Crystal	System	Theory	Remark	Result
Ta-doped InGaZnO4 (R3m, 25% of Zn sites substituted, 3.1×10²¹ cm⁻³)	crystal with Ga and Zn in separate layers, periodic array of neutral dopants, at the undoped r2SCAN lattice, site symmetry m, no spin-orbit coupling	HSE06 on r²SCAN geometries	not checked against measurements; another form is close in energy, and other methods may prefer it; one dopant per cell can't show mixed charge states	ratio of free-electron concentration to dopant concentration 2
Sb-doped Si (Fd-3m, 3.9×10²⁰ cm⁻³, 0.781 at.% substitutional Sb)	periodic array of neutral dopants, at the undoped r2SCAN lattice, no spin-orbit coupling	LAK on r²SCAN geometries	not checked against measurements	ratio of free-electron concentration to dopant concentration 1
4H-SiC (P63mc) with As on 6.25% of the Si sites (3.0×10²¹ cm⁻³)	periodic array of neutral dopants, site beside 4 C (quasi-cubic), at the undoped r2SCAN lattice, site symmetry 3m, no spin-orbit coupling	r²SCAN	not checked against measurements; another form is close in energy, and other methods may prefer it	ratio of free-electron concentration to dopant concentration 1
monoclinic β-Ga2O3 (C2/m) with 1.67% of the O atoms replaced by F (9.5×10²⁰ cm⁻³)	periodic array of neutral dopants, site beside 3 Ga (1 of them tetrahedral), at the undoped r2SCAN lattice, site symmetry m, no spin-orbit coupling	LAK on r²SCAN geometries	not checked against measurements; another form is close in energy, and other methods may prefer it	ratio of free-electron concentration to dopant concentration 1
GaN (space group P6_3mc) doped with 9.2×10²⁰ cm⁻³ of Sn replacing 2.08% of the Ga atoms	periodic array of neutral dopants, at the undoped r2SCAN lattice, no spin-orbit coupling	HSE06 on r²SCAN geometries	not checked against measurements	ratio of free-electron concentration to dopant concentration 1; calculated undoped host band gap 3.197 eV
heavily hydrogen-doped β-Ga2O3 (C2/m) with dopants occupying 2.78% of the oxygen sites (1.6×10²¹ atoms/cm³)	periodic array of neutral dopants, site beside 3 Ga (1 of them tetrahedral), at the undoped r2SCAN lattice, site symmetry m, no spin-orbit coupling	LAK on r²SCAN geometries	not checked against measurements; another form is close in energy, and other methods may prefer it	ratio of free-electron concentration to dopant concentration 1
N-doped 4H-SiC (P6₃mc, 1.0×10²¹ cm⁻³, 2.08% of C sites substituted)	periodic array of neutral dopants, site beside 4 Si (quasi-cubic), at the undoped r2SCAN lattice, site symmetry 3m, no spin-orbit coupling	r²SCAN	not checked against measurements; another form is close in energy, and other methods may prefer it	ratio of free-electron concentration to dopant concentration 1
3C-SiC crystal (F-43m) with 3.0×10²¹ tellurium atoms per cubic centimeter incorporated on 6.25% of its silicon sites	periodic array of neutral dopants, at the undoped r2SCAN lattice, no spin-orbit coupling	TASK on r²SCAN geometries	not checked against measurements	ratio of free-electron concentration to dopant concentration 2
3C-SiC crystal (F-43m) with 1.5×10²¹ arsenic atoms per cubic centimeter incorporated on 3.12% of its silicon sites	periodic array of neutral dopants, at the undoped r2SCAN lattice, no spin-orbit coupling	TASK on r²SCAN geometries	not checked against measurements	ratio of free-electron concentration to dopant concentration 1
P-doped Si3Ge (P-4m2, 2.08% of Si sites substituted, 7.5×10²⁰ cm⁻³)	ordered alloy, periodic array of neutral dopants, site beside 4 Si, at the undoped r2SCAN lattice, site symmetry -42m, no spin-orbit coupling	HSE06 on r²SCAN geometries	not checked against measurements; another form is close in energy, and other methods may prefer it	ratio of free-electron concentration to dopant concentration 1
Sn-doped InAs (F-43m, 6.6×10²⁰ cm⁻³, 3.7% of In sites substituted)	periodic array of neutral dopants, at the undoped r2SCAN+rVV10 lattice, no spin-orbit coupling	HSE06 on r²SCAN geometries	not checked against measurements	ratio of free-electron concentration to dopant concentration 1; calculated undoped host band gap 0.394 eV
3C-SiC (F-43m) with Sb on 6.25% of the C sites (3.0×10²¹ cm⁻³)	periodic array of neutral dopants, at the undoped r2SCAN lattice, no spin-orbit coupling	TASK on r²SCAN geometries	not checked against measurements	ratio of free-electron concentration to dopant concentration 1
heavily arsenic-doped 4H-SiC (P6_3mc) with 1.56% carbon-site substitution (7.6×10²⁰ cm⁻³)	periodic array of neutral dopants, site beside 4 Si (hexagonal), at the undoped r2SCAN lattice, site symmetry 3m, no spin-orbit coupling	r²SCAN	not checked against measurements; another form is close in energy, and other methods may prefer it	ratio of free-electron concentration to dopant concentration 1
P-doped Si3Ge (P-4m2, 2.08% of Ge sites substituted, 2.5×10²⁰ cm⁻³)	ordered alloy, periodic array of neutral dopants, at the undoped r2SCAN lattice, no spin-orbit coupling	r²SCAN	not checked against measurements	ratio of free-electron concentration to dopant concentration 1
3C-SiC (F-43m) with Te on 0.926% of the C sites (4.5×10²⁰ cm⁻³)	periodic array of neutral dopants, at the undoped r2SCAN lattice, no spin-orbit coupling	TASK on r²SCAN geometries	not checked against measurements	ratio of free-electron concentration to dopant concentration 2
β-Ga2O3 (C2/m) with Zr on 8.33% of the Ga sites (3.2×10²¹ cm⁻³)	periodic array of neutral dopants, site beside 6 O, at the undoped r2SCAN lattice, no spin-orbit coupling	HSE06 on r²SCAN geometries	not checked against measurements; one dopant per cell can't show mixed charge states	ratio of free-electron concentration to dopant concentration 1
crystalline InGaZnO4 (R3m) containing 4.9×10²⁰ cm⁻³ of substitutional Ti on 4% of the Ga positions	crystal with Ga and Zn in separate layers, periodic array of neutral dopants, at the undoped r2SCAN lattice, no spin-orbit coupling	r²SCAN	not checked against measurements	ratio of free-electron concentration to dopant concentration 1
InGaZnO4 (R3m) with Sn on 6.25% of the Ga sites (7.7×10²⁰ cm⁻³)	crystal with Ga and Zn in separate layers, periodic array of neutral dopants, at the undoped r2SCAN lattice, no spin-orbit coupling	r²SCAN	not checked against measurements	ratio of free-electron concentration to dopant concentration 1
Ge-doped GaN (P63mc, 6.25% of Ga sites substituted, 2.7×10²¹ cm⁻³)	periodic array of neutral dopants, at the undoped r2SCAN lattice, no spin-orbit coupling	HSE06 on r²SCAN geometries	not checked against measurements	ratio of free-electron concentration to dopant concentration 1; calculated undoped host band gap 3.199 eV
F-doped In2O3 (Ia-3, 9.5×10²⁰ cm⁻³, 2.08% of O sites substituted)	periodic array of neutral dopants, at the undoped r2SCAN lattice, no spin-orbit coupling	LAK on r²SCAN geometries	not checked against measurements	ratio of free-electron concentration to dopant concentration 1
Bi-doped 4H-SiC (P6₃mc, 1.0×10²¹ cm⁻³, 2.08% of C sites substituted)	periodic array of neutral dopants, site beside 4 Si (hexagonal), at the undoped r2SCAN lattice, site symmetry 3m, no spin-orbit coupling	r²SCAN	not checked against measurements; another form is close in energy, and other methods may prefer it; one dopant per cell can't show mixed charge states	ratio of free-electron concentration to dopant concentration 1
S-doped GaN (P63mc, 2.78% of N sites substituted, 1.2×10²¹ cm⁻³)	periodic array of neutral dopants, at the undoped r2SCAN lattice, no spin-orbit coupling	HSE06 on r²SCAN geometries	not checked against measurements	ratio of free-electron concentration to dopant concentration 1; calculated undoped host band gap 3.199 eV
P-doped SiGe (F-43m, 8.7×10²⁰ cm⁻³, 3.7% of Ge sites substituted)	ordered alloy, periodic array of neutral dopants, at the undoped r2SCAN lattice, no spin-orbit coupling	TASK on r²SCAN geometries	not checked against measurements	ratio of free-electron concentration to dopant concentration 1
crystalline InGaZnO4 (R3m) containing 7.7×10²⁰ cm⁻³ of substitutional Ge on 6.25% of the In positions	crystal with Ga and Zn in separate layers, periodic array of neutral dopants, at the undoped r2SCAN lattice, no spin-orbit coupling	r²SCAN	not checked against measurements	ratio of free-electron concentration to dopant concentration 1
4H-SiC (P63mc) with N on 6.25% of the C sites (3.0×10²¹ cm⁻³)	periodic array of neutral dopants, site beside 4 Si (quasi-cubic), at the undoped r2SCAN lattice, site symmetry 3m, no spin-orbit coupling	LAK on r²SCAN geometries	not checked against measurements; another form is close in energy, and other methods may prefer it	ratio of free-electron concentration to dopant concentration 1
Se-doped GaAs (F-43m, 3.4×10²⁰ cm⁻³, 1.56% of As sites substituted)	periodic array of neutral dopants, at the undoped r2SCAN lattice, no spin-orbit coupling	r²SCAN	not checked against measurements	ratio of free-electron concentration to dopant concentration 1
I-doped ZnO (P63mc, 2.78% of O sites substituted, 1.2×10²¹ cm⁻³)	periodic array of neutral dopants, at the undoped r2SCAN lattice, no spin-orbit coupling	TASK on r²SCAN geometries	not checked against measurements	ratio of free-electron concentration to dopant concentration 1
F-doped SnO2 (P42/mnm, 1.56% of O sites substituted, 8.6×10²⁰ cm⁻³)	periodic array of neutral dopants, at the undoped r2SCAN lattice, no spin-orbit coupling	LAK on r²SCAN geometries	not checked against measurements	ratio of free-electron concentration to dopant concentration 1
InGaZnO4 (R3m) with Sb on 11.1% of the Zn sites (1.4×10²¹ cm⁻³)	crystal with Ga and Zn in separate layers, periodic array of neutral dopants, at the undoped r2SCAN lattice, no spin-orbit coupling	TASK on r²SCAN geometries	not checked against measurements; one dopant per cell can't show mixed charge states	ratio of free-electron concentration to dopant concentration 1
c-Si (Fd-3m) containing 1.5×10²¹ Sb atoms per cm³ on lattice sites (3.12 at.%)	periodic array of neutral dopants, at the undoped r2SCAN lattice, no spin-orbit coupling	LAK on r²SCAN geometries	not checked against measurements	ratio of free-electron concentration to dopant concentration 1
4H-SiC (P63mc) with Sb on 2.78% of the Si sites (1.3×10²¹ cm⁻³)	periodic array of neutral dopants, site beside 4 C (quasi-cubic), at the undoped r2SCAN lattice, site symmetry 3m, no spin-orbit coupling	r²SCAN	not checked against measurements; another form is close in energy, and other methods may prefer it	ratio of free-electron concentration to dopant concentration 1
β-Ga2O3 (C2/m) with Ta on 1.67% of the Ga sites (6.3×10²⁰ cm⁻³)	periodic array of neutral dopants, site beside 6 O, at the undoped r2SCAN lattice, no spin-orbit coupling	TASK on r²SCAN geometries	not checked against measurements; one dopant per cell can't show mixed charge states	ratio of free-electron concentration to dopant concentration 1